Calculated properties

With r2SCAN shifted to the HSE06 gap, we obtain for trigonal YSrNaH6 (P3) a photon energy at which the direct absorption coefficient reaches 1 μm⁻¹ of 4.73 eV, a calculated absorption onset relative to the band gap of 0.67 eV, a photon energy at which the direct absorption coefficient reaches 10 μm⁻¹ of 4.79 eV, a direct absorption coefficient at 589 nm of 0.00 per μm and an ideal solar conversion efficiency of a 0.5 micron thick PV cell without phonon-assisted absorption of 0.0 %.